First-principles data

When Cu1 S2 Sc1 [P3m1] (pressurized to 1.5 GPa) is calculated with PBE, the lowest Γ-point phonon frequency excluding acoustic modes (imaginary reported as negative) is 101.7 cm-1, the mean electronic dielectric constant ε∞ is 10.53 and the isotropically averaged refractive index n(λ → ∞) is 3.245.

We ran vdW-DF-cx on ordered Zr0.5Ti0.5N [P4/mmm] and found that its N(E) within ~0.2 eV of EF is 0.410 states/eV per atom and its average vF is 7.415 10⁵ m/s.